First-principles data

compound	symmetry	system	method	remark	result
SrCoSi	P4/nmm	neutral Si-on-Co antisite, 24-atom cell, from the pure elements	HSE	doubtful: it includes the strain energy of another functional's geometry	energy of formation 0.91 eV
WMoSe3Te	#164	point defect In_W, dopant: In, 16.7%	r2SCAN+D3(BJ)	doubtful	total magnetic moment per cell 0.090 μ_B; maximum atom-resolved spin moment 0.025 μ_B
ε-InSe	-	point defect Be_Se (site 2 of 2), 1/16 substitution	rVV10	doubtful	total magnetic moment per cell 0.218 μ_B; maximum atom-resolved spin moment 0.053 μ_B
Pd7SiAl8	I4/mmm	close pair	r2SCAN+SOC	-	density of electronic states g(E) within roughly 0.4 eV on either side of the Fermi level 0.257 states/eV per atom